DFT results

* MnFeCoNi in I-4m2, Al substituting for Ni, 12.5% Al: DFT (r2SCAN) mean density of states in a window of roughly ±0.4 eV centred on EF 0.925 states/eV per atom, spin polarisation near the Fermi level -38.02 %, total magnetization of the cell 63.83 μ_B, maximum site-projected spin moment 3.244 μ_B
* CrIrPt2 in P4/mmm, No. 123, Zn atom occupying a Pt lattice site, on 1 of 16 sublattice sites: DFT (PBEsol) mean density of states in a window of roughly ±0.4 eV centred on EF 0.955 states/eV per atom, spin polarisation near the Fermi level 53.15 %, total magnetization of the cell 17.76 μ_B, maximum site-projected spin moment 2.427 μ_B
* Ba2In7Al in C222: r2SCAN+SOC mean density of states in a window of roughly ±0.4 eV centred on EF 0.269 states/eV per atom
* MgCu5 in R32, No. 155, neutral missing Cu atom (next to 10 Cu and 2 Mg), 24 atoms per supercell: N12 mean density of states in a window of roughly ±0.4 eV centred on EF 0.313 states/eV per atom
* Pd3Sn2S2 in I213, No. 199, Sb atom occupying a Sn lattice site, on 1 of 8 sublattice sites: HSE12s mean density of states in a window of roughly ±0.4 eV centred on EF 0.273 states/eV per atom
* Y3RhPd2Sn3 in P31m, No. 157, Cd atom occupying a Sn lattice site, on 1 of 9 sublattice sites: DFT (r2SCAN) mean density of states in a window of roughly ±0.4 eV centred on EF 0.439 states/eV per atom
* CaCu7O12 in Im-3, No. 204, neutral N in an interstitial position, 40 atoms per supercell: HISS mean density of states in a window of roughly ±0.4 eV centred on EF 0.148 states/eV per atom
* Ni4InSn6 in I-42m: DFT (PBEsol) mean density of states in a window of roughly ±0.4 eV centred on EF 0.524 states/eV per atom, modulus of rigidity (Hill average) 30.18 GPa, Hill-averaged Young's modulus 81.81 GPa, elastic modulus C11 140.1 GPa, elastic modulus C12 63.81 GPa, elastic modulus C13 73.66 GPa